DFT results

Zr₃SeS₅ (space group R3) / r2SCAN+D3(BJ) / volume 23 Å³/atom
ordered ScTe₁.₇₅Se₀.₂₅ (space group Cm) / BEEF-vdW / density of states within about 0.4 eV of the Fermi level 0.373 states/eV per atom / energy of mixing from ScTe2 and ScSe2 in the Immm structure 11.04 meV/atom